Calculated properties

Calculations on amorphous TiO2-HfO2-La2O3 (molar ratio 55.6:33.3:11.1) with DFT (r2SCAN) (remark: a learned potential made the glass) yield a static dielectric constant of 23.6.
With DFT (r2SCAN), we obtain for amorphous Si60B31Zn9 oxide (remark: a learned potential made the glass) a static dielectric constant of 4.18.
Calculations on amorphous Se66Ge20Sb14 with DFT (r2SCAN) (remark: a learned potential made the glass) yield a static dielectric constant of 10.7.
With DFT (r2SCAN), we obtain for amorphous SiO2-P2O5 (molar ratio 94.2:5.8) (remark: a learned potential made the glass) a static dielectric constant of 4.09.